Computed values

* double perovskite AlNaK₂H₆, reaction: release_H2: the RPA on a reaction (on r²SCAN's orbitals) RPA decomposition energy per H₂ released 1.09 eV per molecule
* La₂Sr₂O₅ [#164]: r2SCAN formation energy per atom -3.3 eV atom⁻¹